crystal  symmetry  theory  result
Pt$_2$Sn  I4/mmm, No. 139  SevenNet-l3i5 (machine-learned potential)  V/N 19.8 Å3/atom
Hf3ZrTi2N6  P-6m2  r²SCAN  ρ(300 K) 23.7 μΩ-cm